Computed values

Task: estimate the r2SCAN+rVV10 result for a (021)-oriented surface of Sc2HfGe7Te12 (C2/m, No. 12).
Answer: surface energy γ 0.37 J/m²

Task: estimate the r2SCAN result for a (10-14)-oriented surface of Sr2ScHf2ON4 (R3m, No. 160).
Answer: surface energy γ 1.28 J/m²

Q: What does r2SCAN give for a (10-10)-oriented surface of Na3PtAg2Sn3 (P-62m, No. 189)?
A: The surface energy γ is 0.54 J/m².

Task: estimate the r2SCAN result for a (110)-oriented surface of Pr2PdSn6 (Cmmm, No. 65).
Answer: surface energy γ 0.82 J/m²

Q: What does r2SCAN+rVV10 give for a (4-1-32)-oriented surface of Cd13TeS12 (R-3, No. 148)?
A: The surface energy γ is 0.54 J/m².

Q: What does r2SCAN+rVV10 give for a (100)-oriented surface of Sb(BF4)F4 (Cmcm, No. 63)?
A: The surface energy γ is 0.12 J/m².

Q: What does r2SCAN give for the (310) surface of Hf3MoN4 (Pm-3m)?
A: The surface energy γ is 1.91 J/m².

Q: What does r2SCAN give for the (103) surface of Pt2CuAl (P4/mmm)?
A: The surface energy γ is 1.68 J/m².

Task: estimate the r2SCAN+rVV10 result for a (0001)-oriented surface of TeS2 (P-3m1, No. 164).
Answer: surface energy γ 0.16 J/m²

Task: estimate the vdW-DF-cx result for a (010)-oriented surface of YTe3 (Cmcm, No. 63).
Answer: surface energy γ 0.21 J/m²

Task: estimate the r2SCAN result for a (101)-oriented surface of CuAl2PN4 (I-42m, No. 121).
Answer: surface energy γ 2.29 J/m²

Task: estimate the r2SCAN+rVV10 result for the (10-12) surface of InAlS3 (P31c) (remark: perhaps lowered by a distortion).
Answer: surface energy γ 0.64 J/m²